Calculated properties

| Compound | Symmetry | Case | Theory | Remark | Result |
|---|---|---|---|---|---|
| hydroxylated (-111) surface of monoclinic HfO<sub>2</sub> with 2.3 terminal and 2.3 bridging OH groups per nm² | - | Hf atom (bonded to 4 I, and to O of the surface) of intact adsorbed HfI4, adsorption density 0.76 nm⁻² | PBEsol ΔSCF on r2SCAN+rVV10 geometries | not checked against measurements; at best metastable, as a reacted form is lower; a bond of the surface opens; less sure for a transition metal in a compound | shift in Hf 4f7/2 core ionisation energy relative to hafnium attached to 4 I in HfI<sub>4</sub> gas -1.21 eV |
| a-Al<sub>2</sub>O<sub>3</sub> with a surface OH coverage of 7.2 per nm² | - | bis(ethylcyclopentadienyl)ruthenium adsorbed on a full inhibitor layer of acetylacetone (enol) (bound by Hacac + OH* → C5H7O2* + H2O; 3.6 per nm²), slab cell with a surface area of 1.11 nm² | r2SCAN+rVV10 | not checked against measurements; crowded by its periodic images; one patch of a glass that a learned potential made; the slab has a lower form | ΔE<sub>ads</sub> for the molecularly adsorbed state (negative = stable) -0.71 eV |
| Ru(0001) with a quarter monolayer of atomic oxygen adsorbed at hcp hollows in a (2×2) arrangement | - | O atom (bonded to 3 Ru of the surface) of reacted O3 (split into O (on Ru) and O2 (on Ru)), adsorption density 0.99 nm⁻² | PBEsol ΔSCF on r2SCAN+rVV10 geometries | not checked against measurements; other products may be lower | O 1s core-level shift vs. O-bonded O in gaseous O<sub>3</sub> (adsorbate-free surface work function added to the binding energy) -6.11 eV |
| dissociation of adsorbed Ir(CH<sub>2</sub>CHCH<sub>2</sub>)<sub>3</sub> into adsorbed Ir(CH<sub>2</sub>CHCH<sub>2</sub>)<sub>2</sub>(CH<sub>2</sub>CHCH) and H on CH<sub>2</sub>CHCH<sub>2</sub>-precovered Al/Ir-terminated IrAl(110) (2.8 CH<sub>2</sub>CHCH<sub>2</sub>/nm²) | - | lateral cell area: 1.79 nm² | harmonic transition-state theory on r2SCAN+rVV10//rev-vdW-DF2 | the same calculation in rev-vdW-DF2 missed its lab check on clean surfaces' barriers; may be too fast, as any rise to the separated fragments isn't counted | base-10 logarithm of the forward reaction rate constant in s⁻¹ at 200 °C 10.4; base-10 logarithm of the forward reaction rate constant in s⁻¹ at 300 °C 10.7; base-10 logarithm of the forward reaction rate constant in s⁻¹ at 400 °C 10.9; log10 of the unblocked reaction probability per gas-surface encounter at 300 °C (no blocking by the layer) -0.8 |
| gas-phase dissociative electron attachment e⁻ + Sb(iPr)Cl2 → SbCl2⁻ + iPr | - | - | CCSD(T)//ωB97X-D3(BJ) | not checked against measurements; a ground state's spin is unsure | thermochemical threshold E<sub>th</sub>(0 K) 0.44 eV |
| m-ZrO<sub>2</sub> (-111) slab in vacuum (P21/c, 2 cation layers) | - | with 4 adsorbed H<sub>2</sub>O per face in a 44 Å² surface unit cell | one-shot HSE06 on r2SCAN+rVV10 orbitals and geometries | the same calculation in r2SCAN+rVV10 missed its lab check | surface formation energy (mean of both faces, relative to the crystal and free H2O at 0 K) -0.29 J/m2; average adsorption energy E<sub>ads</sub> per H<sub>2</sub>O molecule, referenced to the clean slab (negative if favourable) -0.906 eV |
| slab of Si(111) whose top-layer atoms are each capped with one H | - | etch step (*Si)SiHCl2 → *SiH + SiCl2(g) (SiCl2 leaving), 1.15 nm² slab model | transition-state theory on RPBE//r2SCAN+rVV10 | r2SCAN+rVV10 missed its lab check on barriers | log10 rate constant for passage through the transition state (s⁻¹, T = 25 °C) -16.8; log10 rate constant for passage through the transition state (s⁻¹, T = 250 °C) -4.0; log10 rate constant for passage through the transition state (s⁻¹, T = 600 °C) 2.8 |
| a-SiO<sub>2</sub> with a surface OH coverage of 4.1 per nm² | - | reaction [C2H3O2]* + CoCp2 → C5H5* + [C2H3O2]Co(C5H5) (CoCp2 = bis(cyclopentadienyl)cobalt) at a full inhibitor layer of acetic acid (bound by AcOH + OH* → C2H3O2* + H2O; 3.4 per nm²), slab cell with a surface area of 1.45 nm² | HSE06-D3(BJ)//r2SCAN+rVV10 | not checked against measurements; a higher saddle may lie on the way; from a constrained structure, not a true saddle; one patch of a glass that a learned potential made; the slab has a lower form | apparent activation energy relative to the separated reactants 1.13 eV; transition-state energy relative to the adsorbed state 1.77 eV |
| polar Pca2₁ phase of ZrO<sub>2</sub> with 3.12 cat.% Sr and compensating vacancies on 1.56% of O sites | - | film orientation (111), biaxial strain +2%, one Zr<sub>31</sub>SrO<sub>63</sub> SQS, switching path: uniform, via Pbcm, oxygen through the cation planes | DFT (r2SCAN) | the same calculation in r2SCAN+rVV10 missed its lab check; real films switch at far lower fields | intrinsic coercive field from max. dE/dP along the path, forward switching 16.1 MV/cm; intrinsic coercive field from the maximum slope of the switching path, backward 14.8 MV/cm |
| Si–H bond-breaking reaction of SiH(GeH<sub>3</sub>)<sub>2</sub>–H, a cluster model for SiGe, with HF<sub>2</sub>⁻(aq) | - | plus 3 explicit H2O, etchant conc. 1 M, proceeding associatively | ωB97M-V/SMD//B3LYP-D4 | this method missed its lab check | complexation free energy at 25 °C (reactant complex minus separated reactants) 30.2 kJ mol⁻¹; activation free energy from the separated reactants to the first transition state (Si–F bond formation) at 25 °C 59.5 kJ mol⁻¹; free energy ΔG of the reaction intermediate referenced to infinitely separated reactants (adduct, 25 °C) 56.4 kJ mol⁻¹; Gibbs free energy of TS2 (Si–H bond cleavage with H transfer) relative to the separated reactants at 25 °C 79.8 kJ mol⁻¹; Gibbs free energy change from the separated reactants to the product complex at 25 °C -47.8 kJ mol⁻¹ |
| gaseous Hf(tBu)(OMe)2 | - | name: (tert-butyl)dimethoxohafnium | ωB97M-V//ωB97X-D3(BJ) | not checked against measurements | adiabatic ionization potential 5.43 eV |
| rocksalt ZrN | Fm-3m | complex formed by a vacant nitrogen site and an arsenic-for-nitrogen substitution, in the lowest-energy configuration along its migration path | RPBE | a rival form or path lies close; not checked against measurements | trace of the relaxation volume tensor 16.0 Å³ |